{"formula": "initially bare NiSi(010), in the setting Pnma, whose b is the shortest axis, after adsorbing 7.1 Cl per nm²", "case": "1.13 nm² cell", "xc": "r2SCAN+rVV10", "remark": "a rebuilt layer, which a real surface needn't reach; from a provisional projection; the starting surface has a lower form", "mean ICOHP of the intact Ni–Si back bonds before modification, for surface Ni bonded to 1 Cl of the added atoms [eV]": -2.13, "mean ICOHP of the intact Ni–Si back bonds after modification, for surface Ni bonded to 1 added Cl [eV]": -2.37}
{"formula": "low-density a-InGaZnO4 (ρ = 4.75 g/cm³)", "case": "O atom (neighbours Ga at 1.90 Å (which has 4 O), In at 2.10 Å (4 O), In at 2.11 Å (4 O); 2.5 Å from the defect) at an O vacancy holding one H (charge +1; as H on metal; the missing O was bonded to 2 In and 1 Ga; nearest metals Ga at 1.9 Å, In at 2.1 Å, In at 2.5 Å, Ga at 3.3 Å and In at 3.7 Å)", "xc": "r2SCAN ΔSCF", "remark": "not checked against measurements; a learned potential made the glass; without the cell's charged background, about 0.2 eV higher per unit of positive charge", "O 1s chemical shift in binding energy, referenced to the average of all O sites in the defect-free film [eV]": 0.57}
{"formula": "single gas-phase pair of neutral Ca and Rb atoms", "case": "lowest-lying state found, unrestricted orbitals", "xc": "scalar-relativistic r2SCAN", "net number of unpaired electrons at 3.25 Å": 1, "net number of unpaired electrons at 3.5 Å": 1, "net number of unpaired electrons at 3.75 Å": 1}
{"formula": "amorphous oxide with a metal composition of In:Ga:Zn = 4:1:1", "case": "O atom (of a hydroxyl; neighbours In at 2.13 Å (which has 5 O), In at 2.25 Å (6 O), In at 2.53 Å (6 O); H at 0.978 Å; 0.98 Å from the defect) at interstitial H (charge +1; as a hydroxyl; nearest metals In at 2.4 Å, In at 2.6 Å, In at 2.7 Å, Zn at 2.7 Å and In at 3.1 Å), 1 eV smearing, energy calibration from the experimental ZnO peak position", "xc": "r2SCAN with a full core hole", "remark": "not checked against measurements; a learned potential made the glass", "O K-edge absorption cross section at the 1st of 4 peaks [Mb]": 1.17, "cross section at the 2nd of 4 maxima in the O K-edge NEXAFS [Mb]": 1.04, "O K-edge XANES intensity at the top of peak 3 of 4 (as a cross section) [Mb]": 0.62, "O K-edge XAS peak cross-section (peak 4 of 4) [Mb]": 0.41}
{"formula": "ZrB2", "sg": "#191", "case": "point defect W_i", "xc": "optB86b-vdW on r2SCAN geometries", "remark": "not checked against measurements; may not be converged with the cell's size; it pushes an atom of B off its site", "impurity formation energy of W with μ_W = E_bulk(W) [eV]": 12.44}
{"formula": "lone Si ad-atom on Al(111)", "xc": "RPBE", "remark": "the same calculation in r2SCAN+rVV10 missed its lab check on barriers", "lowest hopping diffusion barrier [eV]": 0.055}
{"formula": "gas-phase dissociation HNsBu2 → CH3CHNHCH(CH3)CH2CH3 + C2H5", "case": "parent molecule: di-sec-butylamine", "xc": "ωB97M-V//ωB97X-D3(BJ)", "remark": "not checked against measurements", "bond dissociation energy D_0 [eV]": 3.33}
{"formula": "Rh replacing one Pd atom in isolated 1L pentagonal PdSe2", "xc": "r2SCAN+rVV10", "remark": "not checked against measurements", "formation energy when neutral (from fcc Rh and fcc Pd) [eV]": 0.75}